[rev-vdW-DF2] Ir(CH2CHCH2)3 adsorbed on Ir(111) with a precoverage of 5.6 CO nm⁻², simulation cell of 1.61 nm² in the surface plane: shortest C–Ir bond length between adsorbate and surface = 2.17 Å, r_max(Ir–C), adsorbate-internal bonds = 2.24 Å, longest intra-adsorbate C-C bond length = 1.47 Å
[r2SCAN+rVV10] a single Ru adatom on monolayer 1T-PtSe2 (remark: this method missed its lab check on barriers; may depend on the cell and k-mesh): ΔE_hop, easy direction = 0.808 eV
[RPBE//rev-vdW-DF2] Si2Cl6 adsorbed on Si-terminated CoSi2(111) precovered with 16.1 Si per nm², 1.12 nm² cell (remark: the same calculation in rev-vdW-DF2 missed its lab check on clean surfaces): ΔE_ads (negative for stable adsorption) = 0.40 eV, ΔΔE_ads vs. clean surface (positive = weaker binding) = 0.03 eV
[r2SCAN on HSE06 geometries] monoclinic ZrO2 [#14], nearest-neighbor H_i–Sc_Zr pair, charge -1, spin 1/2, about C1 symmetry, nucleus: O with 4 Zr at 2.16 to 2.28 Å, 3.98 Å from the atom with the most spin (remark: this charge is never the stable one): integrated spin magnetization in the atom's Voronoi volume = 0.022 electrons
[r²SCAN] ZnSe (F-43m) with I on 1.56% of the Se sites (3.4×10²⁰ cm⁻³), periodic array of neutral dopants, at the undoped r2SCAN lattice, no spin-orbit coupling (remark: not checked against measurements): zone-folding-corrected Fermi velocity ratio vF(doped)/vF(undoped band) = 0.99, Bloch spectral weight of the unfolded band at the Fermi level EF = 99 %, I contribution to the band at the Fermi level = 0.7 %, fraction of the band on the replaced host atom prior to doping, at the Fermi surface = 0.9 %
[ωB97X-D3(BJ)] gas-phase reaction Hf(MeCp)2(CH3)2 + Si(O)(OSiH3)2 → Hf(OSi(OSiH3)2(cyclo[C(CH3)CHCHCHCH]))(MeCp)(CH3)2, second reactant: a molecular model of a silanone, which is an Si=O; surface modeled: silica: change in entropy from reactants to products at 298 K and 1 bar = -173.2 J/(mol K), vibrational zero-point term in ΔrH = -0.7 kJ mol⁻¹
[DD-PBE0 on HSE06 geometries] baddeleyite-type HfO2, nearest-neighbor Si_Hf–Si_Hf pair, charge -1, spin 1/2, about C1 symmetry, nucleus: Si with 3 O at 1.67 to 1.70 Å, part of the defect and with the most spin (remark: this charge is never the stable one): integrated spin magnetization in the atom's Voronoi volume = 0.606 electrons
[r2SCAN+rVV10] Pca2₁ HfO2 with Y on 9.38% and V on 9.38% of the cation sites, cell and ions relaxed to zero stress, single Hf26Y3V3O64 SQS cell: Y effective coordination number = 6.6, average bond length of Y = 2.262 Å, Hf effective coordination number = 6.3, average bond length of Hf = 2.115 Å, V effective coordination number = 4.7, average bond length of V = 1.834 Å